Compound	Symmetry	System	Theory	Result
LiYS2	P-3m1	-	WC	formation energy -1.9 eV per atom
CsInW2O8	P-3m1	-3% biaxial strain in the (10-10) plane	PBEsol	volume 19 Å³ per atom
NbIr2	I4/mmm	-	MACE-MPA-0 (machine-learned potential)	volume 16 Å³ per atom
BaAgAuF6	C2	-	SevenNet-0 (machine-learned potential)	volume 18 Å³ per atom
RbCsY2Se4	P-6m2	-	PET-OMAD-S (machine-learned potential)	bulk modulus 37 GPa
SiS2	Ibam	-	HSE06	theoretical band gap 3.3 eV
TiAgF6	P-1	+0.5% biaxial strain in the (001) plane	PBEsol	net magnetic moment 0.1 μB per atom
Pb6CdTe7	I4/mmm	-	r2SCAN	volume 34 Å³ per atom
SrNiSi3	Fmm2	-	HSE12s	theoretical band gap 0.0 eV
Ba2HfS2Se2	I4/mmm	+2.4% biaxial strain in the (001) plane, other dimensions held	PBEsol	lowest optical phonon at the zone centre (negative if imaginary) 45.84 cm⁻¹
Mg2Zn3S4Se	I-4m2	-	vdW-DF2	volume 23 Å³ per atom
WMoNiAl	F-43m	-	LDA	density of states within about 0.2 eV of the Fermi level 0.830 states/eV per atom; mean Fermi velocity 3.118 10⁵ m/s